DFT results

| Compound | Symmetry | Case | Theory | Average volume per atom [Å^3/atom] |
|---|---|---|---|---|
| K2NaIrF6 | Fm-3m | - | r²SCAN | 14.7 |
| Hf2CP | P63/mmc | - | LDA | 14.5 |
| BeHg3Te4 | P-4m2 | - | PET-MAD-S 1.6 (machine-learned potential) | 31.9 |
| SrCuGe3 | I4mm | - | r²SCAN | 20.0 |
| IrAgCu6 | P4/mmm | - | r2SCAN+SOC | 12.6 |
| FePtNi | I4mm | under biaxial strain of +0.8% in the (110) plane | MS1 | 12.6 |
| ordered Sn0.125Si0.875 | R3m | under biaxial strain of -3% in the (0001) plane | GGA-PBEsol | 20.6 |
| Pb2SnS2Te | P-3m1 | at 6 GPa | r2SCAN-L | 25.9 |
| CIN | R3m | at 3 GPa | LDA | 19.3 |
| Sr2Au | I4/mmm | - | r2SCAN+SOC | 35.8 |
| In2Ga3P3As2 | R3m | under biaxial strain of +0.5% in the (11-20) plane | MACE-MPA-0+D3(BJ) (machine-learned potential) | 23.7 |
| CaZrIr2 | P4/mmm | - | optB88-vdW | 19.1 |